DFT results

CoAl(110) / cubic 3C-SiC(111) (Si-terminated) coincidence interface containing interstitial O, area per solute 0.90 nm², supercell with 8:11 surface cells, rotation angle 12.4°, in-plane strains in SiC of 3.1% and -3.3% by r2SCAN (remark: not checked against measurements; an idealized interface, with no sites tried inside the SiC; may not be fully relaxed; the host has moments that may be an artifact; the interface was relaxed in a higher electronic state) -> interstitial-solute segregation energy to the CoAl fracture surface from bulk CoAl (negative for favorable segregation) -3.45 eV